Simulation summary

Formula & Symmetry & System & Theory & Remark & Result \\
\hline
Mo$_2$Pd$_{10}$Cu$_3$Ag & Amm2 & - & GGA-PBEsol & doubtful: it relaxed to a cell whose proportions differ from the given one's by over 8% & volume 14.1 Å³ per atom \\
Mn5Si3-type pentatitanium trisilicide & - & Y$_{Ti}$ (8-fold site), 1/20 substitution & HSE & - & density of states within about 0.4 eV of the Fermi level 0.425 states/eV per atom \\
ScHfGe$_4$ & Amm2 & (010) facet, 3.8 Å slab & GGA-PBEsol & doubtful & work function 4.47 eV \\
BaSrRhO$_3$ & C2/m & (100) facet, 13.0 Å slab & HSE & doubtful & work function 2.55 eV \\